Simulation summary

Ta5W5Mo2 (space group P4/mmm) by r²SCAN => V/N 16.6 Å^3/atom
Ca₇AlIr₁₆O₄₈ (space group Cm, #8) by r²SCAN (remark: the magnetic order is undecided) => magnetic moment per atom 0.01 μ_B/atom
Y3C (space group Immm) by optB86b-vdW => V/N 24.9 Å^3/atom
Sc₂RhGa (space group P4/mmm, #123) by r2SCAN+rVV10 => ΔEf -0.86 eV atom⁻¹
Al₃BC (space group P6₃cm, #185) by r²SCAN => V/N 12.0 Å^3/atom
TlBiS₂ (thallium bismuth sulfide) (space group R3̄m, #166) by derived from a search for surface states (r2SCAN) (remark: a narrow gap among heavy atoms, without spin-orbit coupling) => surface-to-bulk band gap ratio (semilocal DFT) 100 %
Ga₄SnSb₂Se (space group I4̄2m, #121) by HSE06+D3 => calculated bandgap energy 0.81 eV
Sr₅NiNb₃₆O₉₆ (space group Pm, #6) by r²SCAN (remark: the magnetic order is undecided) => maximum local magnetic moment 1.57 Bohr magnetons, μ0M 0.01 T